{"compound": "Na3Sr3P2Sb", "space_group": "P-62m", "method": "r²SCAN", "V/N [Å³/atom]": 27.3}
{"compound": "C3Ge2Si", "space_group": "Imm2", "method": "PBEsol", "remark": "without LO-TO splitting", "highest Γ-point phonon frequency [cm⁻¹]": 938}